Within HSE06, Ca2Nb3O8 in C2/m is found to have a density of states within about 0.4 eV of the Fermi level of 0.170 states/eV per atom.
monoclinic La3Pt2Ge4 in C2/m was studied in HSE06, where its density of states within about 0.4 eV of the Fermi level equals 0.391 states/eV per atom, its shear modulus (Hill average) equals 47.96 GPa, its Young's modulus (Hill average) equals 122.5 GPa and its Poisson's ratio (Hill average) equals 0.277.